Calculated properties

[HSE06 ΔSCF on r2SCAN+rVV10 geometries] hydroxylated m-HfO2(-111) with terminal and bridging OH coverages of 2.3 and 2.3 nm⁻², surface Hf atom (bonded to 6 O, and to O of the adsorbate; 1.8 Å below the adsorbate-free surface's top heavy atom; one of 2 alike) beside the adsorbed product of the step OH* + MeSO3H → O3SMe* + H2O, coverage 0.76 per nm² (remark: its lab check passed, but had no case like this; its calibration, in a metal, may not carry over; the product may have lower forms; less sure for a transition metal in a compound): core-level Hf 4f7/2 binding energy (from the vacuum level of the adsorbate-free surface, calibrated to one measured line) = 21.46 eV